Simulation summary

Crystal & Case & Theory & Remark & Zn 2p core-level binding energy shift relative to the Zn average in the defect-free film [eV] \\
\hline
a-InGaZnO$_4$ & Zn atom (with a share of the trapped electrons; neighbours O at 2.02, 2.05 and 2.08 Å; nearest metal Ga at 2.50 Å; 1.48 Å from the defect) at an O vacancy (charge 0; the missing O was bonded to 1 Ga and 2 Zn; nearest metals Ga at 1.5 Å, Zn at 1.5 Å, Zn at 2.2 Å, Ga at 3.2 Å and Ga at 3.6 Å) & r²SCAN ΔSCF & not checked against measurements; a learned potential made the glass & 0.06 \\